Cadmium at the germanium position (Cd$_{\mathrm{Ge}}$) in beta-MoGe$_2$ (substituted fraction x = 1/18) was studied in DFT-PBEsol, where its density of states within about 0.4 eV of the Fermi energy equals 0.331 states/eV per atom.
Within HSE12s, a neutral tellurium vacancy (V$_{\mathrm{Te}}$) in palladium telluride (Pd$_7$Te) (Fm$\bar{3}$m) (supercell of 32 atoms) is found to have a density of states within about 0.4 eV of the Fermi energy of 1.019 states/eV per atom.
Within DFT (LDA), chlorine at the sulfur position (Cl$_{\mathrm{S}}$) in silver copper titanium sulfide (AgCu$_2$TiS$_4$) (I$\bar{4}$2m) (substituted fraction x = 1/16) is found to have a density of states within about 0.4 eV of the Fermi energy of 0.578 states/eV per atom.
Gallium at the germanium position (Ga$_{\mathrm{Ge}}$) in B1 Ge1 Nb2 (P6$_3$/mmc) (substituted fraction x = 1/8) was studied in optPBE-vdW, where its density of states within about 0.4 eV of the Fermi energy equals 0.466 states/eV per atom.
A neutral iridium-on-gallium antisite (Ir$_{\mathrm{Ga}}$) in intermetallic Hf$_5$IrGa$_2$ (Fmmm) (supercell of 32 atoms) was studied in DFT-PBEsol, where its density of states within about 0.4 eV of the Fermi energy equals 0.976 states/eV per atom.
Lithium at the copper position (Li$_{\mathrm{Cu}}$) (4-fold site) in barium copper oxide (Ba$_2$Cu$_3$O$_5$) (C2/m) (substituted fraction x = 1/15) was studied in DFT (r2SCAN), where its density of states within about 0.4 eV of the Fermi energy equals 0.366 states/eV per atom.
Within DFT-PBEsol, intermetallic Cu$_6$InSn (P$\bar{6}$m2) is found to have a density of states within about 0.4 eV of the Fermi energy of 0.290 states/eV per atom.
Si4Sn3Ge (P-43m) was studied in DFT (r2SCAN), where its density of states within about 0.4 eV of the Fermi energy equals 0.023 states/eV per atom.
Within hybrid DFT (HSE06), a neutral Rh-on-P antisite in LaRh2P2 (P3221) (30-atom cell) is found to have a density of states within about 0.4 eV of the Fermi energy of 0.339 states/eV per atom.
Within DFT-PBEsol, a neutral magnesium-on-gallium antisite (Mg$_{\mathrm{Ga}}$) (6-fold site) in intermetallic MgNi$_6$Ga$_8$ (R$\bar{3}$) (supercell of 30 atoms) is found to have a density of states within about 0.4 eV of the Fermi energy of 0.354 states/eV per atom.
A neutral platinum-on-tin antisite (Pt$_{\mathrm{Sn}}$) in ordered PtGe$_{0.5}$Sn$_{0.5}$ (Pmmn) (supercell of 32 atoms) was studied in r2SCAN+SOC, where its density of states within about 0.4 eV of the Fermi energy equals 0.401 states/eV per atom.
Within r2SCAN+SOC, intermetallic Pd$_{12}$Ag$_3$Cu (P4/mmm) is found to have a density of states within about 0.4 eV of the Fermi energy of 0.915 states/eV per atom.
Chlorine at the oxygen position (Cl$_{\mathrm{O}}$) (site 11 of 12) in iron aluminum oxide (Fe$_9$Al$_{15}$O$_{32}$) (C2/m) (substituted fraction x = 1/32) was studied in DFT-PBEsol (remark: not the ground state), where its density of states within about 0.4 eV of the Fermi energy equals 0.385 states/eV per atom, its spin polarisation near the Fermi level equals -96.55 %, its total spin moment m$_s$ of the cell equals 36 μB and its largest atomic spin magnetic moment equals 3.578 μB.
Chromium at the tungsten position (Cr$_{\mathrm{W}}$) in zeta-Fe2N-type W$_2$C (substituted fraction x = 1/16) was studied in hybrid DFT (HSE06), where its density of states within about 0.4 eV of the Fermi energy equals 0.402 states/eV per atom.
Within DFT-PBEsol, lead at the bismuth position (Pb$_{\mathrm{Bi}}$) in bismuth copper oxide (Bi$_2$CuO$_4$) (P4/ncc) (substituted fraction x = 1/8) (remark: not the ground state; doubtful: the moment doesn't fit the electron count, so bands are partly filled on this k-mesh) is found to have a density of states within about 0.4 eV of the Fermi energy of 0.239 states/eV per atom, a spin polarisation near the Fermi level of 34.43 %, a total spin moment m$_s$ of the cell of 2.49 μB and a largest atomic spin magnetic moment of 0.390 μB.
Within r2SCAN+rVV10, iron at the nickel position (Fe$_{\mathrm{Ni}}$) (site 3 of 3) in intermetallic Co$_3$Ni$_5$ (Cmmm) (substituted fraction x = 1/20) is found to have a density of states within about 0.4 eV of the Fermi energy of 0.918 states/eV per atom, a spin polarisation near the Fermi level of -70.40 %, a total spin moment m$_s$ of the cell of 39.16 μB and a largest atomic spin magnetic moment of 3.016 μB.